RuOsTe4 [P2/m], (110) surface, 9.6 Å film; r2SCAN meta-GGA; surface energy 0.8 J/m²
AuSb [R3̄m, rhombohedral], (112̄0) surface, 4.1 Å film; DFT (PBEsol); surface energy 0.6 J/m²
HfZrMo [I4mm], (100) surface, 8.4 Å film; MACE-MPA-0 (machine-learned potential); surface energy 2.0 J/m²
CaHgO₂ [P6₃/mmc, hexagonal], (112̄0) surface, 3.6 Å film; MACE-MPA-0 (machine-learned potential) (remark: doubtful); surface energy 0.4 J/m²
Sc₅AuAl₄ [P4/mmm, tetragonal], (110) surface, 9.5 Å film; HSE06 hybrid DFT (remark: doubtful: it includes the strain energy of another functional's geometry); surface energy 1.3 J/m²
Pb5Se2Te3 [R-3m], (11-20) surface, 4.5 Å film; r2SCAN meta-GGA; surface energy 0.2 J/m²
SrRhAuGa2 [P4/nmm], (110) surface, 8.7 Å film; HSE06 hybrid DFT (remark: doubtful: it includes the strain energy of another functional's geometry); surface energy 1.1 J/m²
MoMn₂Al [P4/mmm, tetragonal], (110) surface, 4.2 Å film; PET-OMat-S (machine-learned potential); surface energy 2.0 J/m²